Simulation summary

Formula; Symmetry; Case; Functional; Remark; Result
BaPbTi2O6; Amm2; external pressure of 10 GPa; DFT (PBEsol); -; "lattice constant a 7.753 Å; lattice constant b 5.499 Å; lattice constant c 5.505 Å; density 7.588 g/cm³; mean distance to the nearest neighbour 2.056 Å; shortest distance from Ti to its first shell of neighbours 1.893 Å"
ReSSe; Cm; -; r2SCAN+D3(BJ); -; mean distance from the Re site to its 6 nearest neighbours 2.462 Å
CrRu2Rh6; C2/m; -; DFT-LDA; -; density of states within about 0.2 eV of the Fermi level 1.125 states/eV per atom
K2BaMnV2O8; P-3m1; +2% biaxial strain parallel to (11-20), zero out-of-plane strain; PBEsol+U; -; net magnetic moment 0.4 μB per atom
Ta2AgCo3Ni2; Cmmm; -; HSE06 hybrid DFT; -; volume 13 Å³ per atom
AgBr3; R-3m; -; PET-OMat-S (machine-learned potential); -; "shear modulus (Hill average) 3.41 GPa; Young's modulus (Hill average) 9.74 GPa; elastic constant C11 21.47 GPa; elastic constant C12 13.88 GPa; elastic constant C13 23.81 GPa; elastic constant C33 85.23 GPa"
PbZrS3; Pm-3m; -; DFT (PBEsol); without LO-TO splitting; highest zone-center phonon frequency 363 cm⁻¹
C3H6NSb; C2/c; at 1 GPa; rVV10; without LO-TO splitting; highest zone-center phonon frequency 3102 cm⁻¹
Rb2AgAuH6; I4/mmm; -; WC; without LO-TO splitting; highest zone-center phonon frequency 1829 cm⁻¹
Be2AsN3; Cmc21; -; GLLB-SC; -; computed band gap 5.8 eV
La2RuGa10; I4/mmm; -; MACE-MPA-0 (machine-learned potential); -; "shear modulus (Hill average) 22.98 GPa; Young's modulus (Hill average) 61.76 GPa; elastic constant C11 107.3 GPa; elastic constant C12 39.36 GPa; elastic constant C13 48.41 GPa; elastic constant C33 105.9 GPa"
Sr2TeSeV4O16; C2/m; under uniaxial strain of +0.5% in the [100] direction; r2SCAN meta-GGA; -; volume 15 Å³ per atom
CdPb3S2SeTe; I4mm; -; PET-MAD-S 1.6 (machine-learned potential); -; lowest optical phonon at the zone centre (negative if imaginary) -66.95 cm⁻¹
CdCr2VO6; R3; +2% uniaxial strain along [11-20]; DFT (PBEsol); -; "density of states within about 0.2 eV of the Fermi level 0.490 states/eV per atom; spin polarisation near the Fermi level 99.99 %; largest spin moment on one atom 2.498 μB; energy relative to the unstrained cell 2.543 meV/atom; uniaxial stress, positive in tension 4.074 GPa"
C2H2N4O12; P2_1/c; -2.4% biaxial strain parallel to (010); PET-OMat-S+D3(BJ) (machine-learned potential); -; "energy relative to the unstrained cell 0.750 meV/atom; mean in-plane stress, positive in tension -0.422 GPa"
Ba3Mg2Cu2Bi4; P-3m1; -; r2SCAN meta-GGA; -; "elastic constant C33 63.78 GPa; elastic constant C44 26.96 GPa; Poisson's ratio (Hill average) 0.228; longitudinal speed of sound in a polycrystal 3.350 km/s; transverse speed of sound in a polycrystal 1.990 km/s; elastic Debye temperature 206.1 K"